Calculated properties

Compound	Symmetry	Theory	Density of states N(E) averaged over approximately E_F ± 0.4 eV [states/eV per atom]
Sc4BBr3Cl2	P-1	PBEsol	0.390